Simulation summary

[r²SCAN+rVV10] slab model of the orthorhombic Pbcn Hf0.5Zr0.5O2 (101) surface (free-standing, 3 cation layers), hkl relative to a 4.9 Å × 5.7 Å × 5.2 Å cell, alternating Hf and Zr cation planes, unpassivated (remark: not checked against measurements; the film left that phase as it relaxed, and what it became depends on the search): interlayer spacing between cation layers 1 and 2 (numbered from the surface with the higher vacuum level) = 1.157 Å, interlayer spacing between cation layers 2 and 3 (numbered from the surface with the higher vacuum level) = 2.204 Å
[r²SCAN+rVV10] suspended 2-cation-layer-thick membrane cut parallel to the (011) plane of polar orthorhombic HfO2 (Pmn2_1), surfaces labeled by the direction of P in the as-cut film, nothing adsorbed, axes of the 3.4 × 5.1 × 3.8 Å cell (remark: not checked against measurements; the film left that phase as it relaxed, and what it became depends on the search): interlayer spacing between cation layers 1 and 2 (numbered from the positively polarized surface) = 3.161 Å